Computed values

PET-OMAD-S (machine-learned potential) gives Cs3Br2Cl (Cmcm) an E_f of -1.90 eV atom⁻¹.
vdW-DF-cx predicts that Ga2BAlN3As (Pm) (remark: doubtful: it includes the strain energy of another functional's geometry) has an E_f of -0.61 eV atom⁻¹.